Relaxed structures from a DFT study of these cases:
- a 2-atom Fe cluster on bare NiAl(110)
- a single Fe adatom on bare NiAl(110)
- a 3-atom Fe cluster on bare NiAl(110)
- a 4-atom Fe cluster on bare NiAl(110)
- a 5-atom Fe cluster on bare NiAl(110)
- a 6-atom Fe cluster on bare NiAl(110)

They can include metastable forms and reference structures, such as a clean host or a free molecule. Learned potentials proposed many of the starting structures, and made any amorphous part.

A slab (Al32Fe6Ni32, net moment 19.1 μB), relaxed in r2SCAN+rVV10 with the first 32 atoms held:
70
Lattice="11.4299 0 0 -5.7149 8.0822 0 0 0 24.6" pbc="T T F"
Al 1.429 0 2
Al 4.286 0 2
Al 7.144 0 2
Al 10.001 0 2
Ni 0 2.021 2
Ni 2.858 2.021 2
Ni 5.715 2.021 2
Ni 8.572 2.021 2
Al -1.429 4.041 2
Al 1.429 4.041 2
Al 4.286 4.041 2
Al 7.144 4.041 2
Ni -2.858 6.062 2
Ni 0 6.062 2
Ni 2.858 6.062 2
Ni 5.715 6.062 2
Ni 0 0 4.021
Ni 2.858 0 4.021
Ni 5.715 0 4.021
Ni 8.572 0 4.021
Al -1.429 2.021 4.021
Al 1.429 2.021 4.021
Al 4.286 2.021 4.021
Al 7.144 2.021 4.021
Ni -2.858 4.041 4.021
Ni 0 4.041 4.021
Ni 2.858 4.041 4.021
Ni 5.715 4.041 4.021
Al -4.286 6.062 4.021
Al -1.429 6.062 4.021
Al 1.429 6.062 4.021
Al 4.286 6.062 4.021
Al 10.028 0.001 6.039
Ni 0.029 2.029 6.001
Ni 2.876 2.017 6.006
Ni 5.688 2.017 6.008
Ni 8.549 2.01 6.003
Al 7.141 4.048 6.047
Al 1.445 4.052 6.037
Al 4.285 4.059 6.021
Ni 5.718 6.077 6.045
Al -1.432 8.063 6.036
Al 1.402 8.072 6.031
Al -1.435 4.04 6.072
Ni -2.856 6.04 6.062
Ni -0.006 6.04 6.057
Ni 2.861 6.09 6.059
Al -4.283 8.074 6.056
Al -1.43 2.025 7.946
Ni 2.902 4.053 7.95
Ni 5.663 4.063 7.942
Al 7.042 2.05 8.034
Ni 0.082 4.013 8.045
Ni -2.828 8.064 7.962
Ni -0.037 8.068 8.019
Ni 2.835 8.068 7.976
Ni 0.033 0.017 8.079
Al 1.51 2.013 8.058
Al 4.282 2.02 8.145
Ni 8.516 4.048 8.087
Al 1.424 6.028 8.165
Al -1.427 6.053 8.171
Al 4.302 6.068 8.176
Al 7.132 6.068 8.164
Fe 7.245 0.066 9.9
Fe -0.071 1.927 10.042
Fe 8.561 2.132 9.961
Fe -1.317 3.907 9.984
Fe 9.819 0.147 10.056
Fe 9.847 1.933 11.802

A slab (Al32Fe6Ni32, net moment 20.4 μB), relaxed in r2SCAN+rVV10 with the first 32 atoms held:
70
Lattice="11.4299 0 0 -5.7149 8.0822 0 0 0 24.6" pbc="T T F"
Al 1.429 0 2
Al 4.286 0 2
Al 7.144 0 2
Al 10.001 0 2
Ni 0 2.021 2
Ni 2.858 2.021 2
Ni 5.715 2.021 2
Ni 8.572 2.021 2
Al -1.429 4.041 2
Al 1.429 4.041 2
Al 4.286 4.041 2
Al 7.144 4.041 2
Ni -2.858 6.062 2
Ni 0 6.062 2
Ni 2.858 6.062 2
Ni 5.715 6.062 2
Ni 0 0 4.021
Ni 2.858 0 4.021
Ni 5.715 0 4.021
Ni 8.572 0 4.021
Al -1.429 2.021 4.021
Al 1.429 2.021 4.021
Al 4.286 2.021 4.021
Al 7.144 2.021 4.021
Ni -2.858 4.041 4.021
Ni 0 4.041 4.021
Ni 2.858 4.041 4.021
Ni 5.715 4.041 4.021
Al -4.286 6.062 4.021
Al -1.429 6.062 4.021
Al 1.429 6.062 4.021
Al 4.286 6.062 4.021
Al 1.415 0.011 6.047
Al 7.157 0.01 6.048
Al 10.001 0.024 6.045
Ni 2.859 2.004 6.044
Ni 5.713 2.004 6.044
Al 1.445 4.042 6.028
Al 4.286 4.036 6.009
Al 7.128 4.042 6.028
Ni -2.897 6.064 6.012
Ni 0.04 6.064 6.011
Ni 2.875 6.08 6.025
Ni 5.697 6.08 6.025
Al -1.429 8.076 5.994
Ni 0.004 2.042 6.056
Ni 8.568 2.042 6.056
Al -1.429 4.042 6.071
Ni 2.912 4.041 7.934
Ni 5.66 4.042 7.933
Al -1.429 6.029 7.935
Ni 2.906 0.005 8.008
Ni 5.664 0.005 8.009
Ni 8.586 0.015 8.021
Ni 11.417 0.015 8.02
Al 10.001 2.019 8.123
Al 1.438 2.057 8.148
Al 7.134 2.058 8.147
Ni 0.112 4.065 8.052
Ni 8.46 4.065 8.053
Al 1.51 6.047 8.104
Al 7.063 6.047 8.104
Al 4.286 6.075 8.146
Al 4.287 2.055 8.152
Fe 1.586 0.013 9.888
Fe 6.987 0.017 9.887
Fe -1.428 4.074 9.855
Fe -1.429 7.943 10.036
Fe -2.75 6.012 10.097
Fe -0.106 6.013 10.096

A slab (Al32Fe6Ni32, net moment 19.9 μB), relaxed in r2SCAN+rVV10 with the first 32 atoms held:
70
Lattice="11.4299 0 0 -5.7149 8.0822 0 0 0 24.6" pbc="T T F"
Al 1.429 0 2
Al 4.286 0 2
Al 7.144 0 2
Al 10.001 0 2
Ni 0 2.021 2
Ni 2.858 2.021 2
Ni 5.715 2.021 2
Ni 8.572 2.021 2
Al -1.429 4.041 2
Al 1.429 4.041 2
Al 4.286 4.041 2
Al 7.144 4.041 2
Ni -2.858 6.062 2
Ni 0 6.062 2
Ni 2.858 6.062 2
Ni 5.715 6.062 2
Ni 0 0 4.021
Ni 2.858 0 4.021
Ni 5.715 0 4.021
Ni 8.572 0 4.021
Al -1.429 2.021 4.021
Al 1.429 2.021 4.021
Al 4.286 2.021 4.021
Al 7.144 2.021 4.021
Ni -2.858 4.041 4.021
Ni 0 4.041 4.021
Ni 2.858 4.041 4.021
Ni 5.715 4.041 4.021
Al -4.286 6.062 4.021
Al -1.429 6.062 4.021
Al 1.429 6.062 4.021
Al 4.286 6.062 4.021
Al 1.41 0.006 6.027
Al 4.304 0 6.035
Al 9.999 0.015 6.031
Ni 0.001 2.032 6.047
Ni 5.715 2.01 6.046
Al -1.409 4.04 6.035
Al 4.282 4.027 6.031
Al 7.125 4.036 6.029
Ni -2.884 6.062 6.004
Ni 0.039 6.062 6.007
Ni 2.866 6.062 6.023
Ni 5.689 6.062 6.021
Al 7.15 0.009 6.051
Ni 2.857 1.998 6.064
Ni 8.573 2.043 6.063
Al 1.435 4.033 6.05
Al -1.428 6.061 7.934
Ni 2.837 0.026 8
Ni 8.601 0.004 7.957
Ni 11.404 0.007 8.003
Ni 2.887 4.038 7.958
Ni 5.686 4.033 8.004
Ni 8.554 4.014 8.001
Ni 0.032 4.073 8.07
Al 1.486 6.062 8.116
Al 4.283 6.062 8.147
Al 7.057 6.061 8.051
Ni 0.03 8.052 8.072
Al -1.408 2.001 8.151
Al 4.302 2.041 8.151
Al 7.126 1.976 8.158
Al 1.409 2.065 8.162
Fe 7.259 4.07 9.921
Fe -4.169 8.054 9.922
Fe -1.489 4.101 9.968
Fe -2.79 6.059 9.959
Fe -1.494 8.021 9.968
Fe -0.172 6.062 10.104

A slab (Al32Fe6Ni32, net moment 20 μB), relaxed in r2SCAN+rVV10 with the first 32 atoms held:
70
Lattice="11.4299 0 0 -5.7149 8.0822 0 0 0 24.6" pbc="T T F"
Al 1.429 0 2
Al 4.286 0 2
Al 7.144 0 2
Al 10.001 0 2
Ni 0 2.021 2
Ni 2.858 2.021 2
Ni 5.715 2.021 2
Ni 8.572 2.021 2
Al -1.429 4.041 2
Al 1.429 4.041 2
Al 4.286 4.041 2
Al 7.144 4.041 2
Ni -2.858 6.062 2
Ni 0 6.062 2
Ni 2.858 6.062 2
Ni 5.715 6.062 2
Ni 0 0 4.021
Ni 2.858 0 4.021
Ni 5.715 0 4.021
Ni 8.572 0 4.021
Al -1.429 2.021 4.021
Al 1.429 2.021 4.021
Al 4.286 2.021 4.021
Al 7.144 2.021 4.021
Ni -2.858 4.041 4.021
Ni 0 4.041 4.021
Ni 2.858 4.041 4.021
Ni 5.715 4.041 4.021
Al -4.286 6.062 4.021
Al -1.429 6.062 4.021
Al 1.429 6.062 4.021
Al 4.286 6.062 4.021
Al 1.417 0.012 6.042
Al 10.013 0.021 6.012
Ni 0.001 2.041 6.037
Ni 5.716 2.001 6.037
Al -1.433 4.047 6.049
Al 4.298 4.021 6.013
Al 7.132 4.03 6.042
Ni -2.877 6.062 6.024
Ni 0.001 6.062 6.045
Ni 2.851 6.062 5.99
Ni 5.749 6.062 5.976
Al -1.433 8.077 6.049
Ni 2.853 2.027 6.05
Ni 8.568 2.015 6.05
Al 1.422 4.044 6.054
Al 1.421 8.08 6.054
Al 4.344 6.062 7.886
Ni 11.401 0.026 8.008
Ni 8.635 0.105 8.006
Ni 2.92 3.939 8.008
Ni 5.686 4.016 8.008
Ni 8.535 4.05 7.952
Ni -2.895 8.074 7.952
Al 1.407 1.987 8.141
Al 7.122 2.055 8.14
Ni -0.031 4.092 8.06
Al -1.495 6.062 8.099
Al 1.562 6.063 8.066
Ni -0.032 8.032 8.061
Al 4.306 1.96 8.162
Al -1.408 2.082 8.162
Al 7.105 6.062 8.156
Fe 1.462 4.122 9.926
Fe 4.029 4.749 9.934
Fe 4.029 7.377 9.933
Fe 1.465 8.005 9.925
Fe 0.099 6.064 10.114
Fe 2.385 6.062 10.986

A slab (Al32Fe6Ni32, net moment 18.7 μB), relaxed in RPBE with the first 32 atoms held:
70
Lattice="11.4299 0 0 -5.7149 8.0822 0 0 0 24.6" pbc="T T F"
Al 1.429 0 2
Al 4.286 0 2
Al 7.144 0 2
Al 10.001 0 2
Ni 0 2.021 2
Ni 2.858 2.021 2
Ni 5.715 2.021 2
Ni 8.572 2.021 2
Al -1.429 4.041 2
Al 1.429 4.041 2
Al 4.286 4.041 2
Al 7.144 4.041 2
Ni -2.858 6.062 2
Ni 0 6.062 2
Ni 2.858 6.062 2
Ni 5.715 6.062 2
Ni 0 0 4.021
Ni 2.858 0 4.021
Ni 5.715 0 4.021
Ni 8.572 0 4.021
Al -1.429 2.021 4.021
Al 1.429 2.021 4.021
Al 4.286 2.021 4.021
Al 7.144 2.021 4.021
Ni -2.858 4.041 4.021
Ni 0 4.041 4.021
Ni 2.858 4.041 4.021
Ni 5.715 4.041 4.021
Al -4.286 6.062 4.021
Al -1.429 6.062 4.021
Al 1.429 6.062 4.021
Al 4.286 6.062 4.021
Al 1.409 0.014 6.12
Al 7.163 0.014 6.121
Al 10.001 0.024 6.123
Ni 0.001 2.045 6.131
Ni 2.858 2.012 6.114
Ni 5.715 2.012 6.114
Ni 8.572 2.045 6.131
Al -1.429 4.048 6.145
Al 1.441 4.043 6.107
Al 4.286 4.038 6.086
Al 7.132 4.043 6.108
Ni -2.894 6.067 6.093
Ni 0.036 6.067 6.093
Ni 2.872 6.077 6.092
Ni 5.701 6.077 6.092
Al -1.429 8.078 6.064
Ni 2.897 0.003 8.117
Ni 5.675 0.003 8.118
Ni 2.908 4.04 8.077
Ni 5.664 4.04 8.077
Al -1.429 6.024 8.088
Ni 8.598 0.028 8.177
Ni 11.404 0.028 8.177
Ni 0.12 4.07 8.211
Ni 8.453 4.07 8.212
Al -1.429 2.047 8.277
Al 1.445 2.043 8.309
Al 4.286 2.043 8.321
Al 7.127 2.043 8.309
Al 1.518 6.066 8.262
Al 4.286 6.076 8.292
Al 7.054 6.066 8.262
Fe -1.428 4.019 10.075
Fe -4.083 8.08 10.095
Fe 1.227 8.08 10.095
Fe -1.429 7.959 10.219
Fe -2.754 5.99 10.26
Fe -0.104 5.991 10.259

A slab (Al32Fe6Ni32, net moment 17.8 μB), relaxed in RPBE with the first 32 atoms held:
70
Lattice="11.4299 0 0 -5.7149 8.0822 0 0 0 24.6" pbc="T T F"
Al 1.429 0 2
Al 4.286 0 2
Al 7.144 0 2
Al 10.001 0 2
Ni 0 2.021 2
Ni 2.858 2.021 2
Ni 5.715 2.021 2
Ni 8.572 2.021 2
Al -1.429 4.041 2
Al 1.429 4.041 2
Al 4.286 4.041 2
Al 7.144 4.041 2
Ni -2.858 6.062 2
Ni 0 6.062 2
Ni 2.858 6.062 2
Ni 5.715 6.062 2
Ni 0 0 4.021
Ni 2.858 0 4.021
Ni 5.715 0 4.021
Ni 8.572 0 4.021
Al -1.429 2.021 4.021
Al 1.429 2.021 4.021
Al 4.286 2.021 4.021
Al 7.144 2.021 4.021
Ni -2.858 4.041 4.021
Ni 0 4.041 4.021
Ni 2.858 4.041 4.021
Ni 5.715 4.041 4.021
Al -4.286 6.062 4.021
Al -1.429 6.062 4.021
Al 1.429 6.062 4.021
Al 4.286 6.062 4.021
Ni 5.744 6.062 6.044
Al 1.42 0.013 6.127
Al 10.019 0.017 6.081
Ni 0.001 2.037 6.108
Ni 2.854 2.028 6.112
Ni 5.716 2.005 6.108
Ni 8.569 2.013 6.112
Al -1.432 4.045 6.139
Al 1.415 4.043 6.128
Al 4.305 4.025 6.081
Al 7.135 4.029 6.127
Ni -2.871 6.062 6.089
Ni -0.002 6.062 6.11
Ni 2.85 6.062 6.069
Al -1.432 8.079 6.139
Al 1.415 8.08 6.129
Al 4.341 6.062 8.041
Ni 8.636 0.079 8.093
Ni 2.92 3.963 8.091
Ni 8.527 4.044 8.11
Ni -2.903 8.08 8.11
Ni 11.404 0.028 8.159
Ni 5.689 4.013 8.159
Ni -0.021 4.088 8.218
Al -1.494 6.062 8.248
Al 1.56 6.062 8.236
Ni -0.022 8.036 8.217
Al 1.409 2.013 8.305
Al 4.297 1.968 8.313
Al 7.124 2.029 8.304
Al -1.418 2.074 8.313
Al 7.104 6.062 8.315
Fe 1.55 4.136 10.166
Fe 3.97 4.821 10.171
Fe 3.97 7.3 10.172
Fe 1.547 7.987 10.165
Fe 0.134 6.06 10.277
Fe 2.326 6.062 11.37
